Crystal & Space group & System & Functional & Remark & Theoretical bandgap energy [eV] & experiment \\
\hline
Hg2SeTe & P3m1 & on the lattice of Cd2SeTe & r2SCANh & doubtful: the k-mesh, or the interpolation on it, may be too coarse & 0.2 & - \\
orthorhombic NiCuAl$_2$ & #44 & uniaxial strain ∥ [001]: -0.5% & DFT-PBEsol & - & 0.0 & - \\
tetragonal MgSn$_5$O$_6$ & #99 & biaxial ε$_∥$ = +1.2%, (001) plane & PBE+D3(BJ) & - & 0.6 & - \\
InGa3Se3S & P3m1 & +0.75% biaxial strain in the (0001) plane & PBE0@PBE & - & 1.9 & - \\
orthorhombic CrO$_3$ & #40 & biaxial ε$_∥$ = -2.4%, (001) plane & DFT-HSE06 & - & 3.3 & unstrained CrO3 (Ama2): band gap = 2.0 eV \\
In2GaAlN4 & P3m1 & at 9 GPa & DFT-PBEsol & - & 0.7 & - \\
HfTaNi6 & P-6m2 & - & DFT-PBE & - & 0.0 & - \\
tetragonal BaTiO3 & P4mm & +1.5% biaxial strain in the (100) plane & GW (G0W0 from LDA) & - & 3.4 & BaTiO3 (P4mm): band gap = 3.3 eV (n-type) \\